Calculations on HgIn2O4 (100) (Fd-3m) with DFT-r2SCAN yield a VBM depth below vacuum of 5.99 eV. With DFT-r2SCAN, we obtain for Zn2GaO2N (010) (Cmc2_1) a VBM depth below vacuum of 5.83 eV. Calculations on ordered Ga0.5Al0.5As0.5P0.5 (11-20) (R3m) with DFT-r2SCAN yield a VBM depth below vacuum of 5.56 eV. Calculations on Tl2HgSnTe4 (110) (I-42m) with DFT-r2SCAN yield a VBM depth below vacuum of 4.57 eV. With DFT-r2SCAN, we obtain for the (010) surface of orthorhombic NaTaO3 (Pnma) a VBM depth below vacuum of 5.63 eV. With r2SCAN+rVV10, we obtain for ordered Mg0.5Zn0.5Te (112) (P-4m2) a VBM depth below vacuum of 5.75 eV. With r2SCAN+rVV10, we obtain for the (0001) surface of beta-MgCl2 (P-3m1) a VBM depth below vacuum of 8.46 eV. Calculations on the (001) surface of Sr3B2S6 (C2/c) with DFT-r2SCAN yield a VBM depth below vacuum of 4.97 eV. Calculations on Sr3In2(PO4)4 (010) (P2_1/c) with DFT-r2SCAN yield a VBM depth below vacuum of 6.59 eV. With DFT-r2SCAN, we obtain for Mn2Te3O8 (110) (C2/c) a VBM depth below vacuum of 4.78 eV. Calculations on NaVO2 (10-14) (R-3m) with DFT-r2SCAN yield a VBM depth below vacuum of 2.59 eV. With r2SCAN+rVV10, we obtain for Rb2PbO3 (110) (Cmc2_1) a VBM depth below vacuum of 3.50 eV.